Within r²SCAN, the (010) surface of UReB4 in Cmmm (13.9 Å film) is found to have a mean distance to the nearest neighbour of 1.987 Å, a distance between the film's outermost nuclei of 12.77 Å and a shortest distance between two atoms of 1.731 Å. The (0001) surface of hexagonal Au2Ga2Sn in P63/mmc (12.8 Å film) was studied in r²SCAN, where its mean distance to the nearest neighbour equals 2.634 Å, its distance between the film's outermost nuclei equals 10.97 Å and its shortest distance between two atoms equals 2.574 Å. Within r²SCAN, the (100) surface of orthorhombic Ta2Pd in Fmmm (12.7 Å film) is found to have a mean distance to the nearest neighbour of 2.758 Å, a distance between the film's outermost nuclei of 10.95 Å and a shortest distance between two atoms of 2.742 Å. The (010) surface of monoclinic Sc2CuGe2 in C2/m (4.0 Å film) was studied in r²SCAN, where its mean distance to the nearest neighbour equals 2.563 Å, its distance between the film's outermost nuclei equals 2.726 Å and its shortest distance between two atoms equals 2.426 Å. The (010) surface of orthorhombic SrAu2SiSe4 in I222 (11.6 Å film) was studied in HSE, where its mean distance to the nearest neighbour equals 2.437 Å, its distance between the film's outermost nuclei equals 10.74 Å and its shortest distance between two atoms equals 2.293 Å. Within r²SCAN, the (010) surface of orthorhombic Hf3Pt2PdZnIn2 in Amm2 (12.9 Å film) is found to have a mean distance to the nearest neighbour of 2.674 Å, a distance between the film's outermost nuclei of 10.91 Å and a shortest distance between two atoms of 2.576 Å. Within r²SCAN, the (110) surface of tetragonal Ru3RhAl4 in P4/mmm (10.5 Å film) is found to have a mean distance to the nearest neighbour of 2.555 Å, a distance between the film's outermost nuclei of 8.413 Å and a shortest distance between two atoms of 2.522 Å. Within HSE, the (11-20) surface of rhombohedral BaBiO3 (12.4 Å film) is found to have a mean distance to the nearest neighbour of 2.182 Å, a distance between the film's outermost nuclei of 11.46 Å and a shortest distance between two atoms of 1.978 Å. The (111) surface of Ca8Rh in Fm-3m (19.1 Å film) was studied in r²SCAN, where its mean distance to the nearest neighbour equals 3.002 Å, its distance between the film's outermost nuclei equals 16.00 Å and its shortest distance between two atoms equals 2.707 Å. The (010) surface of AgCu3Au4Sn4 in C2/m (13.1 Å film) was studied in r²SCAN, where its mean distance to the nearest neighbour equals 2.726 Å, its distance between the film's outermost nuclei equals 10.86 Å and its shortest distance between two atoms equals 2.638 Å. A slab cut parallel to the (010) plane of TaWMo2 (about 9 Å thick (on the ordered crystal's own axes), with Ti for the outermost Mo) was studied in GGA-PBEsol, where its mean distance to the nearest neighbour equals 2.682 Å, its height between the outermost atoms equals 6.731 Å and its distance from a replaced site to the nearest atom of the rest of the film equals 2.660 Å. Within HSE, the (010) surface of monoclinic ordered Hg0.2Zn0.8S0.4Te0.6 in Cm (6.2 Å film) is found to have a mean distance to the nearest neighbour of 2.425 Å, a distance between the film's outermost nuclei of 4.944 Å and a shortest distance between two atoms of 2.278 Å. The (001) surface of monoclinic La2Pd2Au3 in C2/m (13.4 Å film) was studied in r²SCAN, where its mean distance to the nearest neighbour equals 2.860 Å, its distance between the film's outermost nuclei equals 12.51 Å and its shortest distance between two atoms equals 2.763 Å. The (100) surface of HfTa2Al2 in P4/mbm (10.7 Å film) was studied in r²SCAN, where its mean distance to the nearest neighbour equals 2.650 Å, its distance between the film's outermost nuclei equals 9.266 Å and its shortest distance between two atoms equals 2.536 Å. Within rev-vdW-DF2, a freestanding sheet of 2H-VS2 (2 layers) is found to have a mean distance to the nearest neighbour of 2.351 Å, a height between the outermost atoms of 8.942 Å and a mean spacing of the layers of 5.962 Å. Within r²SCAN, the (010) surface of orthorhombic La2CuSn6 in Amm2 (4.5 Å film) is found to have a mean distance to the nearest neighbour of 2.825 Å, a distance between the film's outermost nuclei of 3.668 Å and a shortest distance between two atoms of 2.562 Å. The (10-11) surface of rhombohedral Al in R-3m (12.2 Å film) was studied in r²SCAN, where its mean distance to the nearest neighbour equals 2.788 Å, its distance between the film's outermost nuclei equals 10.55 Å and its shortest distance between two atoms equals 2.778 Å. Within r²SCAN, the (11-20) surface of Co3NiCu2 in P-6m2 (7.4 Å film) is found to have a mean distance to the nearest neighbour of 2.387 Å, a distance between the film's outermost nuclei of 6.147 Å and a shortest distance between two atoms of 2.341 Å. A slab cut parallel to the (001) plane of CaCo4Sn6 (about 9 Å thick (on the ordered crystal's own axes), with Si for the outermost Sn) was studied in GGA-PBEsol, where its mean distance to the nearest neighbour equals 2.456 Å, its height between the outermost atoms equals 8.010 Å and its distance from a replaced site to the nearest atom of the rest of the film equals 2.250 Å. A freestanding sheet of monoclinic ScHfTe4 in P2/m (1 layer) was studied in r2SCAN+D3(BJ), where its mean distance to the nearest neighbour equals 2.879 Å, its height between the outermost atoms equals 3.596 Å, its lattice constant a equals 3.931 Å and its lattice constant b equals 6.782 Å. Within r2SCAN+D3(BJ), a freestanding sheet of monoclinic VPt3S3Se5 in Cm (2 layers) is found to have a mean distance to the nearest neighbour of 2.419 Å, a height between the outermost atoms of 8.774 Å and a mean spacing of the layers of 5.648 Å. Within r²SCAN, the (010) surface of orthorhombic PdNiGeSi in Pmc21 (17.8 Å film) is found to have a mean distance to the nearest neighbour of 2.359 Å, a distance between the film's outermost nuclei of 16.71 Å and a shortest distance between two atoms of 2.295 Å. Within r²SCAN, the (001) surface of orthorhombic Pd8AuIn2 in Immm (12.0 Å film) is found to have a mean distance to the nearest neighbour of 2.699 Å, a distance between the film's outermost nuclei of 10.70 Å and a shortest distance between two atoms of 2.652 Å. Within GGA-PBEsol, a (111) film of K2TcCl6 (about 11 Å thick, with Rb for the outermost K) is found to have a mean distance to the nearest neighbour of 2.558 Å, a height between the outermost atoms of 8.233 Å and a distance from a replaced site to the nearest atom of the rest of the film of 3.348 Å. The (100) surface of tetragonal CaZn2AlSi in I-4m2 (10.0 Å film) was studied in r²SCAN, where its mean distance to the nearest neighbour equals 2.614 Å, its distance between the film's outermost nuclei equals 8.330 Å and its shortest distance between two atoms equals 2.434 Å. Within r²SCAN, the (010) surface of CdHg2Se3 in Cc (19.5 Å film) is found to have a mean distance to the nearest neighbour of 2.632 Å, a distance between the film's outermost nuclei of 17.88 Å and a shortest distance between two atoms of 2.585 Å. The (111) surface of L12 Ni3Ge (4.1 Å film) was studied in r²SCAN, where its mean distance to the nearest neighbour equals 2.440 Å, its distance between the film's outermost nuclei equals 2.206 Å and its shortest distance between two atoms equals 2.419 Å. A slab cut parallel to the (110) plane of Zr8Sn (about 14 Å thick ({100} on the underlying cubic axes), with Ti for the outermost Zr) was studied in GGA-PBEsol, where its mean distance to the nearest neighbour equals 2.941 Å, its height between the outermost atoms equals 10.66 Å and its distance from a replaced site to the nearest atom of the rest of the film equals 2.847 Å. The (110) surface of monoclinic SrAu3Sn2 in C2/m (9.2 Å film) was studied in r²SCAN, where its mean distance to the nearest neighbour equals 2.812 Å, its distance between the film's outermost nuclei equals 8.231 Å and its shortest distance between two atoms equals 2.671 Å. Within r²SCAN, the (110) surface of Sc5Ir4In in P4/mmm (8.8 Å film) is found to have a mean distance to the nearest neighbour of 2.725 Å, a distance between the film's outermost nuclei of 7.078 Å and a shortest distance between two atoms of 2.661 Å. The (11-20) surface of rhombohedral ordered Cd0.6Hg0.4Se0.2Te0.8 in R3m (9.1 Å film) was studied in HSE, where its mean distance to the nearest neighbour equals 2.735 Å, its distance between the film's outermost nuclei equals 7.534 Å and its shortest distance between two atoms equals 2.613 Å. Within r²SCAN, the (100) surface of orthorhombic Ba3MgGe2 in Ibam (11.5 Å film) is found to have a mean distance to the nearest neighbour of 3.049 Å, a distance between the film's outermost nuclei of 11.82 Å and a shortest distance between two atoms of 2.801 Å.